Computed values

r2SCAN+U predicts that Rb3CuNi2F9 (C2/m, no. 12) has a calculated lowest direct bandgap of 1.33 eV.
r2SCAN gives CaYNi2Si4 (Amm2, no. 38) a (ρλ)_max (worst transport axis) of 24.4 ×10⁻¹⁶ Ω m².